Simulation summary

| Compound | Space group | Case | Method | Remark | Result |
|---|---|---|---|---|---|
| Au1 Sb2 | Pa-3, no. 205 | zinc substitutional on gold, 25% Zn doping | SCAN | - | D(E) averaged from about 0.4 eV below to about 0.4 eV above E_F 0.370 states/eV per atom |
| C1 Ge7 Si8 | Amm2, no. 38 | arsenic substitutional on germanium (site 2 of 4), 14.3% As doping | TPSS | - | D(E) averaged from about 0.4 eV below to about 0.4 eV above E_F 0.135 states/eV per atom |
| Pd1 Te2 | P-3m1, no. 164 | chlorine substitutional on tellurium, (0001)-oriented, in-plane biaxial strain of +0.8%, 1 of 18 sites doped | DFT-PBE | - | D(E) averaged from about 0.4 eV below to about 0.4 eV above E_F 0.499 states/eV per atom |
| Nb1 Ru3 | P4/mmm, no. 123 | cobalt substitutional on ruthenium (site 2 of 2), (001)-oriented, in-plane biaxial strain of -1.6%, 1 of 24 sites doped | DFT-PBEsol | - | D(E) averaged from about 0.4 eV below to about 0.4 eV above E_F 1.065 states/eV per atom |
| RuO2 | Pa-3 | neutral Ru vacancy, 24-atom cell | DFT-r2SCAN | - | D(E) averaged from about 0.4 eV below to about 0.4 eV above E_F 0.594 states/eV per atom |
| Cr1 Pt3 Se8 | - | freestanding sheet | DFT-r2SCAN | not the ground state; doubtful | D(E) averaged from about 0.4 eV below to about 0.4 eV above E_F 0.385 states/eV per atom; spin polarization ratio near the Fermi energy 33.12 % |
| Nb2CAs MAX phase | P63/mmc | - | WC | - | D(E) averaged from about 0.4 eV below to about 0.4 eV above E_F 0.350 states/eV per atom |
| Ca1 Ge2 Ru2 | I4/mmm, no. 139 | neutral missing germanium atom, 25-atom supercell | DFT-PBE | - | D(E) averaged from about 0.4 eV below to about 0.4 eV above E_F 0.671 states/eV per atom |
| Al3 As4 Ga1 | Pm-3m, no. 221 | - | DFT-r2SCAN | - | D(E) averaged from about 0.4 eV below to about 0.4 eV above E_F 0.376 states/eV per atom |
| gamma-TiAl | P4/mmm | - | DFT-PBEsol | - | D(E) averaged from about 0.4 eV below to about 0.4 eV above E_F 0.878 states/eV per atom; direction-averaged ω_p 4.847 eV; unscreened plasma energy in the basal plane 5.029 eV; Drude plasma frequency for light polarized along c 4.461 eV; product of resistivity and electron mean free path, averaged over directions 8.782 10⁻¹⁶ Ω m²; basal-plane ρλ 8.097 10⁻¹⁶ Ω m² |
| pyrite-type SiP2 | Pa-3, no. 205 | boron substitutional on phosphorus, 1 out of 16 | DFT-PBE | - | D(E) averaged from about 0.4 eV below to about 0.4 eV above E_F 0.211 states/eV per atom |
| rocksalt ZrN | Fm-3m, no. 225 | - | DFT-PBE | - | D(E) averaged from about 0.4 eV below to about 0.4 eV above E_F 0.308 states/eV per atom |
| Ni1 Pd1 Si1 | P-62m, no. 189 | germanium substitutional on silicon (next to 3 Ni and 6 Pd), 16.7% Ge doping | SCAN | - | D(E) averaged from about 0.4 eV below to about 0.4 eV above E_F 0.261 states/eV per atom |
| Rh1 Zr2 | I4/mcm, no. 140 | - | DFT (LDA) | - | D(E) averaged from about 0.4 eV below to about 0.4 eV above E_F 1.269 states/eV per atom |
| B1 N2 Sb1 | P3m1, no. 156 | sulfur substitutional on nitrogen (site 4 of 4), 1 out of 16 | optB88-vdW | doubtful | D(E) averaged from about 0.4 eV below to about 0.4 eV above E_F 0.140 states/eV per atom |
| ZrTa2C3 | Pmmn | N substituting for C (next to 2 Ta and 4 Zr), 16.7% N | LAK | - | D(E) averaged from about 0.4 eV below to about 0.4 eV above E_F 0.271 states/eV per atom |
| C1 N7 Nb8 | P-3m1, no. 164 | - | AM05 | - | D(E) averaged from about 0.4 eV below to about 0.4 eV above E_F 0.274 states/eV per atom |
| C1 Hf1 Si1 Zr1 | Pmc21, no. 26 | - | DFT-PBEsol | - | D(E) averaged from about 0.4 eV below to about 0.4 eV above E_F 0.287 states/eV per atom |
| IrPdSi2 | Pmm2 | Ga substituting for Si (site 4 of 6), 16.7% Ga | DFT-PBE | - | D(E) averaged from about 0.4 eV below to about 0.4 eV above E_F 0.327 states/eV per atom |
| C1 Hf2 N3 Zr2 | R-3m, no. 166 | tungsten substitutional on zirconium, 1 out of 8 | rev-vdW-DF2 | - | D(E) averaged from about 0.4 eV below to about 0.4 eV above E_F 0.259 states/eV per atom |
| TaSSe | P3m1 | neutral Se vacancy (site 4 of 4), 36-atom cell | PBE+D3(BJ) | - | D(E) averaged from about 0.4 eV below to about 0.4 eV above E_F 0.582 states/eV per atom |
| Al1 Cu1 | P63/mmc, no. 194 | - | DFT-r2SCAN | - | D(E) averaged from about 0.4 eV below to about 0.4 eV above E_F 0.220 states/eV per atom |
| Al4 Co3 Ni1 | Im-3m, no. 229 | - | DFT-PBE | - | D(E) averaged from about 0.4 eV below to about 0.4 eV above E_F 0.514 states/eV per atom; spin polarization ratio near the Fermi energy 16.44 %; maximum site-projected spin moment 0.272 μ_B |
| diamond-cubic Ge | - | neutral oxygen at an interstitial site, 32-atom supercell | GFN1-xTB (tight binding) | - | D(E) averaged from about 0.4 eV below to about 0.4 eV above E_F 0.049 states/eV per atom |
| Al1 C4 Hf2 Ti1 | Pmmm, no. 47 | neutral missing hafnium atom, 32-atom supercell | MS2 | - | D(E) averaged from about 0.4 eV below to about 0.4 eV above E_F 0.316 states/eV per atom |
| Ga1 In2 Se1 Te2 | P3m1, no. 156 | - | DFT-r2SCAN | - | D(E) averaged from about 0.4 eV below to about 0.4 eV above E_F 0.362 states/eV per atom |
| Co4 Ge1 Si5 Zr6 | Cm, no. 8 | - | DFT-PBE | - | D(E) averaged from about 0.4 eV below to about 0.4 eV above E_F 0.753 states/eV per atom |
| Mn1 P4 Rh1 | P2/m, no. 10 | neutral oxygen at an interstitial site, 24-atom supercell | DFT-r2SCAN | doubtful | D(E) averaged from about 0.4 eV below to about 0.4 eV above E_F 0.311 states/eV per atom |
| Nb1 Se8 Ta1 V2 | P-1, no. 2 | - | DFT-r2SCAN | - | D(E) averaged from about 0.4 eV below to about 0.4 eV above E_F 0.422 states/eV per atom; spin polarization ratio near the Fermi energy 80.90 %; maximum site-projected spin moment 1.860 μ_B; energy relative to the composition-weighted average of NbV3Se8 and NbTa3Se8 in their C2/m forms -19.58 meV atom⁻¹ |
| Mo4Se3Te5 | Pm | In substituting for Mo (site 4 of 4), 25% In | r2SCAN+rVV10 | - | D(E) averaged from about 0.4 eV below to about 0.4 eV above E_F 0.450 states/eV per atom |
| Co1 Fe1 Sc1 Ta1 | P4mm, no. 99 | - | DFT-r2SCAN | - | D(E) averaged from about 0.4 eV below to about 0.4 eV above E_F 0.521 states/eV per atom; spin polarization ratio near the Fermi energy 45.17 %; maximum site-projected spin moment 1.248 μ_B |
| Pt1 S1 Se1 | - | arsenic substitutional on sulfur in a sheet, 12.5% As doping | GFN1-xTB (tight binding) | - | D(E) averaged from about 0.4 eV below to about 0.4 eV above E_F 0.232 states/eV per atom |